Simulation summary

Formula & Space group & System & Theory & Remark & Result & observed \\
\hline
Mg₂Pd₂Zn & No. 71 & - & HSE06 & - & near-Fermi-level density of states (DOS, window half-width ≈ 0.2 eV) 0.258 states/eV per atom; VRH shear modulus G 29.91 GPa; aggregate Young's modulus Y (VRH) 80.45 GPa; Voigt-Reuss-Hill Poisson ratio ν_VRH 0.345; polycrystalline longitudinal sound velocity 4.481 km s⁻¹; v_t (polycrystal) 2.182 km s⁻¹ & - \\
Y2ScInN4 & Cmmm & - & vdW-DF & - & heat of formation -1.48 eV atom⁻¹ & - \\
InGa₂AsSb₂ & No. 156 & (101̄0) in-plane biaxial strain of -4.5% & PBEsol & - & lowest ω_opt(Γ) (< 0 if imaginary) 24.99 cm⁻¹ & - \\
Li₂TiO₃ & No. 44 & - & revM06 & - & computed E_g 6.17 eV & - \\
ordered PdNi₂Zn₀.₅Cd₂.₅ & No. 139 & at p = 1.5 GPa & PET-OMAD-S (machine-learned potential) & - & mean atomic volume 14.5 A^3/atom & - \\
MgBiSbF₁₂ & No. 1 & (001) in-plane biaxial strain of +3% & LDA & - & computed direct band gap 2.845 eV & - \\
TiO2(B) & C2/m & +0.5% uniaxial strain along [001] & PBEsol & - & total (electronic + ionic) dielectric constant 31.5 & unstrained TiO2 (rutile, P42/mnm): static permittivity = 96 \\
Sr₂AgAuO₄ & No. 12 & - & OFR2 & - & heat of formation -1.59 eV atom⁻¹ & - \\
RbCdClBr₂ & No. 11 & (001) in-plane biaxial strain of -1.5% & HISS & - & computed E_g 4.82 eV & - \\
MgNi₅ & No. 65 & - & r2SCAN & - & unit-cell parameter a 3.564 angstrom; lattice parameter b 10.75 angstrom; unit-cell parameter c 3.547 angstrom; calculated density 7.763 g/cm³; avg. NN distance r_NN 2.458 angstrom & - \\
MgYPt₄ & No. 216 & - & PET-OMat-S (machine-learned potential) & without LO-TO splitting & highest Γ-point phonon frequency 242 cm⁻¹ & - \\
In2S2Se & I41md & - & r2SCAN & - & heat of formation -0.71 eV atom⁻¹ & - \\